First-principles data

[r2SCAN+rVV10] clean, distorted cubic TaN(100) surface, surface Ta atom (bonded to H and 5 N; 0.5 Å below the adsorbate-free surface's top heavy atom; one of 3 alike) beside reacted trisilylamine (split into SiH2 (on N and Ta), 3 × H (on Ta) and H4NSi2 (on N and Ta)), surface coverage 0.65 nm⁻² (remark: the thin slab distorts; the surface is metastable, as it has a lower form; other products may be lower): Ta-H bond distance = 1.78 angstrom, shortest Ta–N bond = 2.19 angstrom, longest Ta–N bond = 2.39 angstrom